* BaMg2Ag4Zn (R-3m, no. 166), Au at the Ag position (Au_Ag) (13-fold site), 1 in 16: MVS density of states within about 0.4 eV of the Fermi level 0.429 states/eV per atom
* Mg14MnGa (P-6m2, no. 187), neutral Ga on the Mg site (Ga_Mg) (next to 1 Ga, 10 Mg and 1 Mn), 48-atom cell, from the pure elements: rMS-RPBEl (remark: doubtful: it includes the strain energy of another functional's geometry) formation energy -0.31 eV
* B2 BeTi, neutral vacant Be site (Va_Be), 64-atom cell, Be-rich: PET-OMat-S+D3(BJ) (machine-learned potential) formation energy 1.51 eV
* Y5AuTe4 (I4/m): PET-OMAD-S (machine-learned potential) elastic constant C44 13.95 GPa, Poisson's ratio (Hill average) 0.301, longitudinal speed of sound in a polycrystal 3.757 km/s, transverse speed of sound in a polycrystal 2.003 km/s, elastic Debye temperature 220.7 K